{"formula": "Mg2LaY2", "sg": "#63", "case": "(001)-oriented surface, slab thickness = 5.5 Å", "xc": "r2SCAN", "work function [eV]": 3.37}
{"formula": "Ti2RhSi2", "sg": "P4/mbm", "case": "(100) surface, 9.1 Å film", "xc": "r2SCAN", "mean distance to the nearest neighbour [Å]": 2.460, "distance between the film's outermost nuclei [Å]": 8.099, "shortest distance between two atoms [Å]": 2.326}
{"formula": "SrMg5Zn2", "sg": "#71", "case": "Ag_Mg (10-fold site), 1 of 15 replaced", "xc": "HSE06", "substitution energy [eV]": -0.19}
{"formula": "Co5NiIn2", "sg": "#139", "xc": "PBEsol", "remark": "doubtful: the cell and its end members may not have kept one structure", "energy of mixing from Ni3In and Co3In in the Pm-3m structure [meV/atom]": 3.018}
{"formula": "eta-AuSn4", "sg": "#68", "case": "(100)-oriented surface, slab thickness = 9.8 Å", "xc": "PBEsol", "remark": "doubtful: the k-mesh, or the interpolation on it, may be too coarse", "density of states within about 0.2 eV of the Fermi level [states/eV per atom]": 0.520}
{"formula": "AgAlSiTe4", "sg": "I-4", "case": "neutral Si vacancy, 35-atom cell", "xc": "DSH", "calculated widest gap near the Fermi level [eV]": 1.854, "calculated gap between filled and empty levels [eV]": 1.854}
{"formula": "SrAu3Ga4", "sg": "#123", "xc": "r2SCAN", "density of states within about 0.4 eV of the Fermi level [states/eV per atom]": 0.345}
{"formula": "sodium monophosphide (NaP)", "sg": "#19", "case": "(001)-oriented surface, slab thickness = 10.0 Å", "xc": "r2SCAN+rVV10", "ionization energy [eV]": 2.68}
{"formula": "Y5GeTe4", "sg": "#87", "xc": "OFR2", "density of states within about 0.2 eV of the Fermi level [states/eV per atom]": 0.525}
{"formula": "IrCo2Ni", "case": "(11-20)-oriented slab, approximately 8 Å thick, with Pt on the outermost Co sites", "xc": "TM", "remark": "doubtful: the cells may differ in a second way, such as a distortion that only some of them made, so their differences needn't come from the stated change", "work function [eV]": 4.83}
{"formula": "La3Ni4Si2", "sg": "#12", "case": "(010)-oriented surface, slab thickness = 8.0 Å", "xc": "PBEsol", "work function [eV]": 3.57}
{"formula": "Pt5Sn2", "sg": "P4/mmm", "case": "Ni substituting for Pt (12-fold site), 1 in 20", "xc": "GAM", "substitution energy [eV]": 0.22}
{"formula": "ordered Hf0.5Ti0.5As0.5P0.5", "sg": "#164", "xc": "r2SCAN", "bulk modulus [GPa]": 138}
{"formula": "AlB2-type zirconium boride", "xc": "HISS", "density of states within about 0.4 eV of the Fermi level [states/eV per atom]": 0.086}
{"formula": "Fr2MnCl4", "sg": "#139", "xc": "LC-ωPBE", "calculated widest gap near the Fermi level [eV]": 10.11, "calculated gap between filled and empty levels [eV]": 10.11, "largest spin moment on one atom [μB]": 4.609}
{"formula": "Nb2W", "sg": "I4/mmm", "case": "(001) surface, 9.7 Å film", "xc": "PBEsol+DMFT", "largest lasting moment of a d shell in the paramagnet [μB]": 0.267, "largest instantaneous moment of a d shell [μB]": 1.792, "mass enhancement of the quasiparticles": 1.131}
{"formula": "La2RuSi", "sg": "#160", "case": "(11-20)-oriented surface, slab thickness = 8.4 Å", "xc": "optB88-vdW", "density of states within about 0.2 eV of the Fermi level [states/eV per atom]": 1.061}
{"formula": "TaNbMnB4", "sg": "Imm2", "case": "(010) surface, 6.4 Å film", "xc": "HSE06", "net magnetic moment [μB/atom]": 0.44}
{"formula": "In6GaAsP2Sb4", "sg": "Cm", "xc": "r2SCAN", "volume [Å³/atom]": 30.3}
{"formula": "ScRh3B4", "sg": "#176", "case": "Y_Sc, 1 of 4 replaced", "xc": "LDA", "density of states within about 0.4 eV of the Fermi level [states/eV per atom]": 0.191}
{"formula": "Al8C3N4", "sg": "#166", "case": "F_N (site 2 of 2), 1 of 12 replaced", "xc": "HSE06", "density of states within about 0.4 eV of the Fermi level [states/eV per atom]": 0.057}
{"formula": "AlB3P2As2", "sg": "#156", "case": "(11-20)-oriented surface, slab thickness = 8.4 Å", "xc": "r2SCAN", "ionization energy [eV]": 5.09}
{"formula": "Nb6Cu7", "sg": "#166", "case": "(10-11)-oriented surface, slab thickness = 12.6 Å", "xc": "PBEsol", "work function [eV]": 4.06}
{"formula": "HfNb6Mo2", "case": "(001) film, about 9 Å thick (on the ordered crystal's own axes), with Ti for the outermost Nb", "xc": "PBEsol", "density of states within about 0.2 eV of the Fermi level [states/eV per atom]": 1.014}
{"formula": "SrIr", "sg": "Pnma", "xc": "PET-OMat-S (machine-learned potential)", "volume [Å³/atom]": 28.4}
{"formula": "PdSnS", "sg": "P213", "case": "(001) surface, 9.2 Å film", "xc": "PBEsol", "electron affinity [eV]": 4.64}
{"formula": "NpOSe", "sg": "#129", "case": "P_Se, 1 of 8 replaced", "xc": "HSE06", "remark": "doubtful", "density of states within about 0.4 eV of the Fermi level [states/eV per atom]": 0.283, "spin polarisation near the Fermi level [%]": 77.24}
{"formula": "MoNiAu2", "sg": "#99", "case": "(110)-oriented surface, slab thickness = 7.8 Å", "xc": "vdW-DF3-opt1", "calculated band gap [eV]": 0.00}
{"formula": "epsilon-iron monosilicide", "sg": "#198", "case": "Ir_Si, doped with 6.25% iridium", "xc": "BLYP", "remark": "doubtful: the moment doesn't fit the electron count, so bands are partly filled on this k-mesh", "calculated gap between filled and empty levels [eV]": 0.000}
{"formula": "Pb2Sn3HgTe6", "sg": "P-1", "case": "neutral Sn vacancy (site 1 of 2), 36-atom cell, from the pure elements", "xc": "PET-OMat-S (machine-learned potential)", "formation energy [eV]": 0.61}
{"formula": "LiMoS2", "sg": "#2", "case": "Cl_S (site 3 of 4), 1 of 24 replaced", "xc": "r2SCAN", "substitution energy [eV]": 0.97}
{"formula": "ordered NaNbSe1.5S0.5", "sg": "#156", "case": "(11-20)-oriented surface, slab thickness = 5.2 Å", "xc": "r2SCAN", "surface energy [J/m2]": 0.89}